When Zr3Pt3ZnAl2 in Amm2 is calculated with PET-OMat-S (machine-learned potential) (remark: without LO-TO splitting), the top zone-centre optical mode is 312 cm^-1.
We ran HSE06 on a neutral S vacancy (V_S) (next to 3 Sn) in HfSn₃S₆Se₂ in C2/m, no. 12 (24-atom supercell) and found that its calculated widest band gap in the vicinity of the Fermi level is 0.374 eV and its calculated energy gap between occupied and unoccupied states is 0.374 eV.
When the Sc₂O (101) surface in I4₁/amd, no. 141 (11.9 Å thick film) is calculated with r2SCAN+D3(BJ)-ATM, the E_surf is 1.88 J m⁻².
We ran SevenNet-0 (machine-learned potential) on a neutral Sn vacancy in Pt9CuSn2 in P4/mmm (24-atom cell, from the pure elements) and found that its energy of formation is 2.26 eV.
We ran LDA on GeBi₂Se₄ in R3̄m, no. 166 (remark: doubtful: the gap is so narrow that the bands may be crossed or inverted) and found that its calculated band gap is 0.06 eV.
We ran r²SCAN on the ordered AlP₀.₅As₀.₅ (100) surface in Pmn2₁, no. 31 (3.9 Å thick film) and found that its electron affinity χ is 3.62 eV.
We ran SCAN on VWB₄ in Pmmm, no. 47 (remark: doubtful: it includes the strain energy of another functional's geometry) and found that its ΔH_mix relative to VB₂ (P6/mmm) and WB₂ (P6/mmm) is -10.09 meV per atom.
We ran LDA on CaCo₂B₂N in I4/mmm, no. 139 and found that its D(E) averaged from about 0.2 eV below to about 0.2 eV above EF is 0.636 states/eV per atom, its electron spin polarization in an energy window around EF is -46.40 % and its maximum site-projected spin moment is 0.333 Bohr magnetons.
We ran r2SCAN+SOC on a neutral W vacancy (V_W) in WPt₆In in P4/mmm, no. 123 (32-atom host supercell, chemical potentials taken from the elemental phases) (remark: doubtful: it includes the strain energy of another functional's geometry) and found that its energy of formation is 0.02 eV.
When a substitutional Mn impurity at the Co site (Mn_Co) in SrIrCoSi₂ in I4̄m2, no. 119 (1 of 5 replaced) is calculated with LDA, the D(E) averaged from about 0.4 eV below to about 0.4 eV above EF is 0.475 states/eV per atom, the electron spin polarization in an energy window around EF is -12.40 %, the total spin moment ms of the cell is 1.521 Bohr magnetons and the maximum site-projected spin moment is 2.078 Bohr magnetons.
We ran PBEsol on the (10-10) surface of LaIrSb in P-62m (19.4 Å film) and found that its D(E) averaged from about 0.2 eV below to about 0.2 eV above EF is 0.496 states/eV per atom.
When the CoAg₃Cu₂ (100) surface in C2/m, no. 12 (12.3 Å thick film) is calculated with HSE12 (remark: doubtful), the work function is 4.10 eV.
When the GaAl₂B₂N₅ (010) surface in Imm2, no. 44 (14.3 Å thick film) is calculated with mTASK (remark: doubtful: the result may have an error that comes from the set-up or the analysis), the calculated band gap is 3.40 eV.
We ran PET-MAD-S 1.6 (machine-learned potential) on a substitutional Nb impurity at the Ti site (Nb_Ti) in Ti₄O₅ in I4/m, no. 87 (1 of 16 replaced) and found that its ΔE_sub is 1.26 eV.
We ran r2SCAN+rVV10 on a substitutional Sn impurity at the Al site (Sn_Al) in NbCo₃Ni₃Al in Amm2, no. 38 (1 of 4 replaced) and found that its D(E) averaged from about 0.4 eV below to about 0.4 eV above EF is 0.710 states/eV per atom, its electron spin polarization in an energy window around EF is -42.68 %, its total spin moment ms of the cell is 15 Bohr magnetons and its maximum site-projected spin moment is 1.440 Bohr magnetons.
When the KAuC₂ (110) surface in P4/mmm, no. 123 (9.0 Å thick film) is calculated with optB88-vdW (remark: doubtful: it includes the strain energy of another functional's geometry), the E_surf is 0.27 J m⁻².